Computed values

At the HSE06 level, Au₃NbS₃Se [R3m] shows an electron effective mass of 0.29 m_e.

According to r2SCAN, NaLi₂AgI₄ [Ama2] has an electron effective mass of 0.31 m_e.

According to r2SCAN+rVV10, CsRbPtC₂ [P3m1] has an electron effective mass of 0.35 m_e.

According to r2SCAN, In6Al3GaP10 [Pm] (-4.5% biaxial strain in the (100) plane) has an electron effective mass of 0.38 m_e.

At the HSE06 level, KScTe₂ [P6₃/mmc] shows an electron effective mass of 0.59 m_e.

According to PBEsol, Sn3Ge2SiN8 [R3m] (+0.5% uniaxial strain along [1-100]) has an electron effective mass of 0.20 m_e.

According to rVV10, C2H6Cl5SeTa [Cmc21] (+2% biaxial strain in the (001) plane) (remark: doubtful) has an electron effective mass of 4.65 m_e.

According to PBEsol, ZnSc4As4S [R3m] (-1% uniaxial strain along [11-20]) (remark: doubtful) has an electron effective mass of 2.96 m_e.

In experiments on unstrained SnO2 (P42/mnm), the electron mass is 0.3 m_e (density-of-states). According to r2SCAN+rVV10, rutile tin dioxide (under biaxial strain of +3% in the (100) plane, other dimensions fixed) has an electron effective mass of 0.18 m_e.

At the LDA level, HgO (mercuric oxide) [P3₂21] (uniaxial [11-20] strain of +2%, laterally clamped) shows an electron effective mass of 1.89 m_e.

According to LDA, Y₂Se₃ (yttrium(III) selenide) [P-3m1] (strained +1.5% in shear between [1-100] and [0001]) (remark: doubtful) has an electron effective mass of 0.37 m_e.

According to r2SCAN+rVV10, Bi₃GaS₃Te₃ [Pm] has an electron effective mass of 0.28 m_e.

At the rev-vdW-DF2 level, SiH₈ [I-4m2] (remark: doubtful) shows an electron effective mass of 1.11 m_e.

At the PBEsol+D3 level, SnF₄ (tin(IV) fluoride) [C2/c] (under 4 GPa) shows an electron effective mass of 0.48 m_e.

At the PBEsol level, MgHgGe2P4 [I-4] (+2.4% uniaxial strain along [001], other dimensions held) shows an electron effective mass of 0.08 m_e.

At the HSE06 level, Cs₂Rb₂HgSb₂ [R-3m] (under biaxial strain of +2% in the (0001) plane) shows an electron effective mass of 0.27 m_e.

At the r2SCAN level, Pb2Hf7O16 [R-3] (+5.4% shear strain between [1-100] and [0001]) shows an electron effective mass of 0.76 m_e.

At the PBEsol level, In₂GaAl₂As₅ [I-4m2] shows an electron effective mass of 0.04 m_e.

At the PBEsol level, MgZn₄O₅ [Immm] (under biaxial strain of -1% in the (001) plane) shows an electron effective mass of 0.21 m_e.

At the MVS level, SnCdS₂ [P-3m1] shows an electron effective mass of 0.30 m_e.

At the PBEsol level, AlGaN₂ [P3m1] shows an electron effective mass of 0.23 m_e.

At the GAM level, CsAs₄N₃O₆ [P6/mmm] shows an electron effective mass of 0.45 m_e.

According to r2SCAN, pyrite-type SiN₂ has an electron effective mass of 0.64 m_e.

At the LDA level, MgAg₂SiTe₄ [I-42m] (-1% axial strain in the [110] direction) shows an electron effective mass of 0.09 m_e.